AlHBr2_ads → AlHBr_ads + Br_ads on aluminum-terminated Al3Ti(110) by harmonic transition-state theory on rev-vdW-DF2 (remark: this method missed its lab check on barriers) -> log10 of the forward rate constant in s⁻¹ at 200 °C 9.8, log10 of the forward rate constant in s⁻¹ at 300 °C 10.3, log10 of the forward rate constant in s⁻¹ at 400 °C 10.6, log10 k_b (s⁻¹ per site, unit coverages) at 300 °C 12.5, log10 of the reaction probability per gas-surface collision at 300 °C 0.0
7 at.% F-doped silica glass (SiOF) modeled as Si36F8O68, reaction Si-O + NH3 → Si-NH2 + H-O of one molecule with one Si-O bond, minimum from a search over such bonds by PBE0-D3(BJ) on r2SCAN+rVV10 geometries (remark: barely checked against measurements; the glass is a bond-switching model; probably about 0.2 eV too low, to judge by coupled cluster on molecules) -> ΔE‡ (relative to the separated gas molecule and glass) 0.39 eV
amorphous multicomponent oxide with In, Ga and Zn cations in a mole ratio of 1:3:2, O atom (bonded to 2 Ga and 1 Zn; 2.85 Å from the defect) at interstitial H (charge -1; as a hydroxyl; nearest metals Zn at 2.4 Å, In at 2.7 Å, In at 2.8 Å, Ga at 2.8 Å and Ga at 3.0 Å) by LAK on r2SCAN geometries (remark: such values missed their lab check; a learned potential made the glass; it may ionize in a larger cell; metals trap two of the electrons, and in HSE06 such forms are almost never as stable as charge +1) -> NQCC C_Q for ¹⁷O 5.19 MHz
cubic AlP (aluminum phosphide) [F-43m], 90° Shockley partials, Burgers vector 1/6⟨112⟩, line along ⟨110⟩, glide plane (111), core structure: glide set, with the single-period reconstruction, dipole array with cores 19 Å apart by HSE06 on r2SCAN geometries (remark: not checked against measurements; the cell has little or no gap, so it may not be converged) -> average line energy of the Al- and P-terminated dislocation cores, sum of core, elastic strain and fault terms 0.720 eV/Å
an isolated pair of neutral Sc and Te atoms, lowest electronic state found, relative to the separate atoms by scalar-relativistic ωB97M-V (remark: not checked against measurements) -> two-body interaction energy at 0.6 Å separation 1049.9 eV, two-body interaction energy at 0.7 Å separation 619.4 eV, two-body interaction energy at 0.8 Å separation 391.6 eV, two-body interaction energy at 0.9 Å separation 259.7 eV, two-body interaction energy at 1 Å separation 176.6 eV, two-body interaction energy at 1.1 Å separation 120.6 eV
the reaction Ta(NH)I2* → TaI2* + NH* on N-terminated ε-TaN(10-11) by r2SCAN+rVV10//rev-vdW-DF2 (remark: the same calculation in rev-vdW-DF2 missed its lab check; the saddle has no imaginary mode on a rigid slab) -> barrier height from the adsorbed reactant to the transition state 1.06 eV
cubic InSb (indium antimonide) [F-43m], As substituting for Sb at an intrinsic stacking fault (ISF) on (111), 0 charge state, referenced to the corresponding site in the bulk by HSE06 on r2SCAN geometries (VASP) (remark: not checked against measurements) -> site energy E_site in hexagonal (ABA) stacking at a distance of 0.5 Å from the central plane of the fault in the anion-face direction 0.009 eV, site energy ΔE in a hexagonal (h) stacking environment, 3.3 Å from the centre of the planar defect towards the cation-terminated face 0.008 eV, site energy at 4.3 Å from the fault center toward the anion face (cubic stacking) 0.006 eV
a stack of HfO2 on Ge(001), interface 2, the lower (001) face of Ge against HfO2 by hybrid DFT (HSE06) (remark: one small model of the interface; this method missed its lab check) -> valence band offset, E_VBM(Ge) − E_VBM(a-HfO2) 1.79 eV, E_CBM(a-HfO2) − E_CBM(Ge) 3.10 eV
orthorhombic RhSi (rhodium silicide) [Pnma], neutral rhodium vacancy, Δμ_Rh = 0 relative to the pure element by DFT (r2SCAN) (remark: not checked against measurements) -> ΔE_f 3.0 eV
hafnon (hafnium silicate), silicon-on-hafnium antisite, charge +1, spin 1/2, about C1 symmetry, nucleus: Hf with 8 O at 2.06 to 2.52 Å, 2.15 Å from the atom with the most spin by hybrid DFT (HSE06) (remark: a lower, rearranged state exists; the isotropic part lacks core polarization) -> ¹⁷⁷Hf HFC principal value A_ii (lowest in magnitude) -15.2 MHz, principal component of A(¹⁷⁷Hf) with the second-largest magnitude -15.8 MHz, principal component of A(¹⁷⁷Hf) with the largest absolute value -16.4 MHz
reaction Rh(acac)(cod)* → Rh(cyclo[CH2CH2CHCHCH2CHCHCH])(acac)* + H* on Rh(111) precovered with 2.5 CH3 per nm², 1.57 nm² cell, acac: acetylacetonate, cod: 1,5-cyclooctadiene by optB88-vdW//rev-vdW-DF2 (remark: the same calculation in rev-vdW-DF2 missed its lab check on clean surfaces' barriers; the search may have missed a lower arrangement of the layer; any barrier to entering the layer is left out) -> transition-state energy referenced to the vapor-phase reactant -2.07 eV
a 3-atom Ir cluster on monolayer MoTe2 by r2SCAN+rVV10 (remark: this method missed its lab check; reactions weren't searched for, so a lower one may exist) -> energy difference E(surface bonds broken) − E(lowest intact form) -3.82 eV
the reaction dmap* + NH3* → Hdmap* + NH2* on Ni(111), Hdmap: 1-dimethylamino-2-propanol, dmap: 1-dimethylamino-2-propoxide by harmonic transition-state theory on rev-vdW-DF2 (remark: this method missed its lab check on barriers) -> log10 of the site-normalized forward rate constant in s⁻¹ at unit coverages, 200 °C 0.3, log10 of the site-normalized forward rate constant in s⁻¹ at unit coverages, 300 °C 2.3, log10 of the site-normalized forward rate constant in s⁻¹ at unit coverages, 400 °C 3.7, log10 k_b (s⁻¹ per site, unit coverages) at 300 °C 9.4
H interstitial in an amorphous Ga-Zn mixed oxide (Ga:Zn = 5:1 by moles of metal), defect charge -1, H bridging Zn and Ga at 1.72 and 1.75 Å respectively, H to nearest O 2.50 Å by DFT (r2SCAN) (remark: a learned potential made the glass; this method's wavenumbers just missed their lab check) -> highest harmonic vibrational frequency of H 1514 cm^-1, H Bader charge -0.47 e
monoclinic ZrO2(-111), hydroxylated (4.5 bridging OH per nm²), reaction O-H* + Ru(PhEt)(Et-chd) → O-Ru(PhEt)(Et-chd·H)* (Ru(PhEt)(Et-chd) = (1-ethyl-1,4-cyclohexadiene)(ethylbenzene)ruthenium), 10 Pa gas pressure, 1.33 nm² cell by transition-state theory on rev-vdW-DF2//r2SCAN+rVV10 (remark: this method missed its lab check on sticking probabilities; a lower path may exist; the product can fall back, so it assumes a further step that takes 1 s; with estimated vibrations) -> log10 of net reaction events per site per second at 150 °C, disregarding competing reactions -16.1, log10 of net reaction events per site per second at 250 °C, disregarding competing reactions -16.0, log10 of net reaction events per site per second at 350 °C, disregarding competing reactions -15.9, log10 of net reaction events per site per second at 450 °C, disregarding competing reactions -15.8
a-InGaZnO4, O atom (of a hydroxyl; neighbours Ga at 1.87 Å (which has 5 O), In at 2.09 Å (6 O); H at 0.995 Å; 1.0 Å from the defect) at an O vacancy holding two H (charge +2; as one H on metal and a hydroxyl; the missing O was bonded to 2 In, 1 Ga and 1 Zn; nearest metals In at 2.0 Å, Zn at 2.1 Å, Ga at 2.3 Å, In at 2.8 Å and Zn at 3.2 Å) by DFT (r2SCAN) (remark: such values missed their lab check; a learned potential made the glass) -> NQCC C_Q for ¹⁷O 5.99 MHz, EFG asymmetry parameter η 0.63